When KNaLaNbO5 (P4/nmm) is calculated with r²SCAN, the elongation of the crystal's equilibrium form is 1, the flatness of the Wulff construction is 1.109, the proportion of the equilibrium particle surface occupied by the dominant facet type is 54 %, the ⟨γ⟩_Wulff is 0.65 J/m2, the formation energy of a 5 nm nanoparticle is -2.850 eV atom⁻¹ and the degree of sphericity of the equilibrium crystal habit is 0.93.